First-principles data

Q: What does r2SCAN meta-GGA give for O_i in a-In-Ga-Zn-O (In:Ga:Zn = 1:1:2) (charge 0, as a peroxide ion, with O bonded to Zn at 1.98 Å, In at 2.30 Å, In at 2.33 Å, and O bonded to Zn at 2.05 Å, Zn at 2.30 Å) (remark: a learned potential made the glass; the holes would rather be in the valence band)?
A: The O-O bond length is 1.490 Å, the highest harmonic wavenumber of the defect's atoms, with the host held is 853 cm-1 and the mean Bader charge of that O is -0.71 e.

Task: estimate the r2SCAN meta-GGA result for interstitial O2 in low-density a-InGaZnO4 (5.24 g/cm³) (charge -2, as a peroxide ion, with O bonded to Zn at 2.03 Å, Zn at 2.05 Å, and O bonded to Zn at 1.95 Å, In at 2.27 Å, Zn at 2.42 Å) (remark: a learned potential made the glass).
Answer: O-O bond length 1.513 Å, highest harmonic wavenumber of the defect's atoms, with the host held 821 cm-1 and mean Bader charge of that O -0.71 e